Calculated properties

- MnAuAg [I4mm, no. 107], (110) surface plane, 4.7 Å slab: HSEsol electron work function 4.36 eV
- K2NiF6 [Fm-3m], (110) surface, 5.7 Å film: PBEsol+U electron affinity (EA) 5.95 eV
- RhNi₄Cu₁₅ [P4/mmm, no. 123], iron incorporated on the nickel sublattice (Fe(Ni)) (site 2 of 2), doped with 25% iron: r²SCAN DOS within ~0.4 eV of E_F 0.692 states/eV per atom, spin polarization ratio near the Fermi energy -13.63 %, total spin moment m_s of the cell 3.132 Bohr magnetons, largest single-site spin moment (m_max) 3.128 Bohr magnetons
- Mg₂Mn₂TeSe₃ [Fmm2, no. 42]: HSE06 (remark: not the ground state) theoretical band gap 2.37 eV
- KTiF₂Cl₂ [P4/mmm, no. 123], sodium incorporated on the potassium sublattice (Na(K)), 1 out of 4: HSE06 DOS within ~0.4 eV of E_F 0.000 states/eV per atom, total spin moment m_s of the cell 4 Bohr magnetons, largest single-site spin moment (m_max) 0.777 Bohr magnetons
- Sc₃RhGa₃Si₂ [P-62m, no. 189], (10-10) surface plane, 22.6 Å slab: HSE06 (remark: doubtful: it includes the strain energy of another functional's geometry) γ_surf 1.40 J/m^2
- MgLaPdSi2 [I-4m2], (100) surface, 8.3 Å film: r²SCAN DOS within ~0.2 eV of E_F 0.506 states/eV per atom
- Al4HfZr2C6 [R3m], neutral C vacancy (site 1 of 6), 52-atom cell: r²SCAN mean radial shift ⟨Δr⟩ of the defect's first neighbours (negative if inward) 0.123 Å, maximum atomic displacement in the host lattice 0.408 Å
- Co₄GaSe₈ [I-4m2, no. 119]: r2SCAN+rVV10 DOS within ~0.4 eV of E_F 0.512 states/eV per atom
- InGaAl₃N₅ [Imm2, no. 44], neutral antisite gallium on the indium sublattice (Ga(In)), cell size N_atoms = 50: HSE06 mean radial shift ⟨Δr⟩ of the defect's first neighbours (negative if inward) -0.151 Å, maximum atomic displacement in the host lattice 0.151 Å
- BaFe₂Se₄ [I4/m, no. 87], (100) surface plane, 3.8 Å slab: PBEsol (remark: doubtful) γ_surf 0.30 J/m^2
- MgV5Ru6 [Immm], (001) surface, 6.3 Å film: HSE12s (remark: doubtful: it includes the strain energy of another functional's geometry) γ_surf 3.14 J/m^2
- ZrNiGe [Pnma], (100) surface, 6.5 Å film: r²SCAN γ_surf 2.21 J/m^2
- Ti₄MoWP₄ [P4/m, no. 83]: HSE06 bulk modulus B 199 GPa
- Ti₂Cr₂GaS₈ [Imm2, no. 44], neutral antisite gallium on the chromium sublattice (Ga(Cr)), cell size N_atoms = 26: r2SCAN+rVV10 DOS within ~0.4 eV of E_F 0.115 states/eV per atom, spin polarization ratio near the Fermi energy 59.12 %, total spin moment m_s of the cell 10.9 Bohr magnetons, largest single-site spin moment (m_max) 2.799 Bohr magnetons
- BaGa2Ge2 [P-3m1], (10-11) surface, 10.0 Å film: r²SCAN (remark: doubtful) electron work function 3.30 eV
- HfIr4Al3 [P4/mmm]: HSE06 DOS within ~0.4 eV of E_F 0.231 states/eV per atom
- Pd2Ag7 [P-62m], neutral Pd vacancy, 27-atom cell, Ag-rich: mBEEF (remark: doubtful: it includes the strain energy of another functional's geometry) E_form 0.52 eV
- Au₂Al [Fm-3m, no. 225], (110) surface plane, 8.5 Å slab: PBEsol (remark: doubtful) electron work function 4.73 eV
- CuHg2BSeS3 [P1]: vdW-DF-cx (remark: doubtful: it includes the strain energy of another functional's geometry) ΔH_mix relative to CuHg₂BS₄ (I-4) and CuHg₂BSe₄ (I-4) -1.251 meV per atom
- CsKLiAlH₆ [F-43m, no. 216]: PBEsol formation energy per atom -0.28 eV/atom
- Nb₂Mo₂S₃Se₅ [Cm, no. 8]: r2SCAN+rVV10 volume 20.3 Å^3/atom
- Fe4PdNi7 [P-1], (001) surface, 6.1 Å film: r²SCAN electron work function 4.97 eV
- Hf₂Sn, (001) slab, with a thickness of about 14 Å: LDA electron work function 4.10 eV
- TiMo₅IrAg [Pmm2, no. 25], platinum incorporated on the silver sublattice (Pt(Ag)), 1 out of 4: MS0 (remark: doubtful: it includes the strain energy of another functional's geometry) ΔE_sub -2.25 eV
- SrRhSn [P4/nmm, no. 129], (100) surface plane, 11.2 Å slab: r2SCAN+SOC DOS within ~0.2 eV of E_F 0.553 states/eV per atom
- Pt2Si [P31m], Ni substituting for Pt (11-fold site), 1 in 18: r²SCAN DOS within ~0.4 eV of E_F 0.195 states/eV per atom
- Ba₂Pd₆AlB [C2/m, no. 12], neutral hydrogen at an interstitial site (Hᵢ), cell size N_atoms = 30: r2SCAN+rVV10 DOS within ~0.4 eV of E_F 0.371 states/eV per atom
- RbMgCrF6 [P312], Ni substituting for Cr, 1 in 6: r²SCAN (remark: doubtful: the run may have ended in a false, metastable or unconverged electronic or spin state) mean dopant–neighbour distance over the 6 closest atoms 1.966 Å
- CaMg₂Cu₂ [I4/mmm, no. 139], (100) surface plane, 4.2 Å slab: r2SCAN+D3(BJ)-ATM (remark: doubtful) DOS within ~0.2 eV of E_F 0.407 states/eV per atom
- TaAs₂ [C2/m, no. 12], (010) surface plane, 5.1 Å slab: PBEsol electron work function 4.61 eV
- SrSi₆ [Cmcm, no. 63]: PBEsol DOS within ~0.4 eV of E_F 0.282 states/eV per atom